Calculations on a neutral missing Cd atom (V_Cd) in LiCd2GaS4 in I-42m (32-atom cell, μi = μi(pure element)) with DFT-LDA (remark: doubtful: it includes the strain energy of another functional's geometry) yield a defect formation enthalpy ΔHf of 4.45 eV.
With DFT (PBEsol), we obtain for a neutral missing Au atom (V_Au) in Sr2Au3Ga6 in P31m (33-atom cell, μi = μi(pure element)) a defect formation enthalpy ΔHf of 1.39 eV.
With r2SCAN meta-GGA, we obtain for neutral antisite Se on the Ag sublattice (Se_Ag) (site 1 of 2) in Ag2CuAlSe4 in I-4 (32-atom cell, μi = μi(pure element)) a defect formation enthalpy ΔHf of 1.07 eV.
With DFT-LDA, we obtain for a neutral missing Bi atom (V_Bi) (site 1 of 2) in Y5SbBi4 in Immm (30-atom cell, μi = μi(pure element)) (remark: doubtful: it includes the strain energy of another functional's geometry) a defect formation enthalpy ΔHf of 3.40 eV.